Computed values

CuZnS2 (copper zinc sulfide) (space group No. 115) by DFT-LDA => spin-fluctuation repulsion parameter μₛ 0.13